Computed values

compound, space group, case, functional, remark, result
GaBAs2, R3m, "Al substituting for Ga, 1 in 7", GGA-PBEsol, -, substitutional energy -0.10 eV
monoclinic ordered AlP0.6As0.4, "Cm, no. 8", "neutral vacancy on the phosphorus sublattice (site 3 of 3), supercell size: 30 atoms", r²SCAN, doubtful, M_tot per cell 0.333 μB; maximum site-projected spin moment 0.035 μB
orthorhombic In2AlP2As, "Imm2, no. 44", -, PET-OMat-S (machine-learned potential), -, ΔHf -0.34 eV/atom
monoclinic Sb4AsTe4Br, "Cm, no. 8", "sheet, 2 layers thick", PBE+D3(BJ), -, mean nearest-neighbor separation 2.906 Å; thickness d from the bottommost to the topmost atom 17.57 Å; mean interlayer spacing ⟨d⟩ 10.02 Å
trigonal Cd2PI(11-20) slab, "P3m1, no. 156", 6.5 Å slab, PBEsol+D3, -, conduction band minimum below the vacuum level 3.88 eV
PbFCl-type BaFCl(1 0 0) slab, -, 8.9 Å slab, DFT-LDA, -, valence band maximum below the vacuum level 6.60 eV
ZnO, F-43m, "neutral O vacancy, 32-atom cell, O-rich", GGA-PBE, -, energy of formation 3.66 eV
Ba2ZrTiO6, P4mm, "neutral O vacancy (next to 2 Zr), 30-atom cell, from the pure elements", WC, doubtful: it includes the strain energy of another functional's geometry, energy of formation 7.02 eV